Calculated properties

| Crystal | System | Theory | Remark | Weakest principal silicon-29 hyperfine coupling [MHz] | ²⁹Si principal hyperfine coupling constant (intermediate in magnitude) [MHz] | Largest-magnitude principal value of the ²⁹Si hyperfine tensor [MHz] |
|---|---|---|---|---|---|---|
| diamond cubic elemental silicon | H_i-Ag_Si associate, charge +1, spin 1/2, about C1 symmetry, nucleus: Si with 3 Si at 2.31 to 2.38 Å and 1 Ag at 2.40 Å, 4.16 Å from the atom with the most spin | hybrid DFT (HSE06) | the isotropic part lacks core polarization | -9.10 | -10.0 | -46.5 |